Simulation summary

bare W(110) surface, reaction Mo(cht)(CO)3 → C10H7MoO3* + H* (by C-H scission; Mo(cht)(CO)3 = tricarbonyl(cycloheptatriene)molybdenum) at a full inhibitor layer of butanethiol (bound by BuSH → C4H9S* + ½ H2; 6.1 per nm²), A = 1.48 nm², P = 10 Pa; transition-state theory on optB88-vdW//r2SCAN+rVV10 (remark: not checked against measurements; from a constrained structure, not a true saddle; its electronic state is in doubt; the final products' energy is unknown; the inhibitors move aside, over an unknown barrier; with estimated vibrations); base-10 logarithm of the per-site net rate in s⁻¹ at 150 °C, assuming no competing reactions -88.1; base-10 logarithm of the per-site net rate in s⁻¹ at 250 °C, assuming no competing reactions -72.2; base-10 logarithm of the per-site net rate in s⁻¹ at 350 °C, assuming no competing reactions -61.3
amorphous HfO2 with 6.7×10¹⁴ OH/cm², HfCl4 adsorbed on a full inhibitor layer of isopropanol (bound by iPrOH + OH* → C3H7O* + H2O; 5.0 per nm²), 1.19 nm² surface unit cell; transition-state theory on optB88-vdW//r2SCAN+rVV10 (remark: not checked against measurements; one patch of a glass that a learned potential made; with estimated vibrations); log10 k_des (k_des in s⁻¹) for desorption of the intact molecule at 150 °C 10.5; log10 k_des (k_des in s⁻¹) for desorption of the intact molecule at 250 °C 11.7; log10 k_des (k_des in s⁻¹) for desorption of the intact molecule at 350 °C 12.4
amorphous SiO2 with 4.1 OH per nm², reaction O-[C5H10F3Si]* + MoCl5 → O-MoCl4* + [C5H10F3Si]Cl at a full inhibitor layer of (dimethylamino)dimethyl(3,3,3-trifluoropropyl)silane (bound by SiMe2(C2H4CF3)(NMe2) + H* → SiC5H10F3* + C2H7N; 2.1 per nm²), less one molecule per cell,, 1.45 nm² cell, gas at 10 Pa; transition-state theory on optB88-vdW//r2SCAN+rVV10 (remark: not checked against measurements; one patch of a glass that a learned potential made; the slab has a lower form; with estimated vibrations); log10 k_fwd (k_fwd in s⁻¹, adsorbed reactant) at 400 °C -4.2
clean TiC(100), tetrakis(ethylmethylamido)hafnium adsorbed, 1.21 nm² surface unit cell; transition-state theory on rev-vdW-DF2//r2SCAN+rVV10 (remark: not checked against measurements; crowded by its periodic images); Arrhenius activation energy Ea,des for desorption of the intact molecule, T = 250 °C 1.99 eV; log10 k_des (k_des in s⁻¹) for desorption of the intact molecule at 150 °C 0.8; log10 k_des (k_des in s⁻¹) for desorption of the intact molecule at 250 °C 5.4; log10 k_des (k_des in s⁻¹) for desorption of the intact molecule at 350 °C 8.4; log10 k_des (k_des in s⁻¹) for desorption of the intact molecule at 450 °C 10.6
amorphous WO3 with 4.1 OH per nm² (a model of tungsten's native oxide), carrying the product of O-H* + Mo(cht)(CO)3 → O-Mo(CO)3(cht·H)*, reaction Mo(CO)3(cht·H)* + H2 → Mo(CO)2(cht·H)(H2)* + CO, 1.46 nm² surface unit cell; optB88-vdW//r2SCAN+rVV10 (remark: not checked against measurements; one patch of a glass that a learned potential made; the precursor's own reaction is doubtful); activation barrier relative to the adsorbed state 1.44 eV; transition-state energy referenced to the reactants at infinite separation 1.30 eV; reaction energy including product desorption, relative to the separated reactants 0.94 eV
NH2- and H-passivated Si(100)-(2×1) with one of each on every dimer and the NH2 groups lined up on a single side of the row, reaction Si-H* + Ru(EtCp)2 → Si-Ru(EtCp)* + EtCpH (Ru(EtCp)2 = bis(ethylcyclopentadienyl)ruthenium) at a full inhibitor layer of butanethiol (bound by BuSH + NH2* → C4H9S* + NH3; 3.4 per nm²), less one molecule per cell,, 1.18 nm² surface unit cell; HSE06-D3(BJ)//r2SCAN+rVV10 (remark: not checked against measurements; a spectator ligand has slipped on or left its metal; an unconfirmed saddle; crowded by its periodic images); activation barrier relative to the adsorbed state 2.53 eV
amorphous Al2O3 with 7.2×10¹⁴ OH/cm², reaction Ru(PhEt)(Et-chd) → Ru(PhEt)* + Et-chd (Ru(PhEt)(Et-chd) = (1-ethyl-1,4-cyclohexadiene)(ethylbenzene)ruthenium), A = 1.11 nm², P = 10 Pa; transition-state theory on optB88-vdW//r2SCAN+rVV10 (remark: r2SCAN+rVV10 missed its lab check on sticking probabilities; a lower path may exist; an upper limit; from a constrained structure, not a true saddle; one patch of a glass that a learned potential made; the slab has a lower form; with estimated vibrations); log10 γ (γ = reaction probability per collision) at 250 °C -17.3
(0001) face of 4H-SiC with a single hydrogen atom on every outermost silicon, reaction Si-H* + Ru(PhEt)(Et-chd) → Si-Ru(PhEt)(Et-chd·H)* (Ru(PhEt)(Et-chd) = (1-ethyl-1,4-cyclohexadiene)(ethylbenzene)ruthenium), 0.98 nm² surface unit cell; rev-vdW-DF2//r2SCAN+rVV10 (remark: r2SCAN+rVV10 missed its lab check on barriers; a lower path may exist; crowded by its periodic images; its electronic state is in doubt; on the hexagonally stacked one of this polytype's two terraces; the path was followed in a higher electronic state; the saddle may be that of another motion); activation barrier relative to the adsorbed state 3.06 eV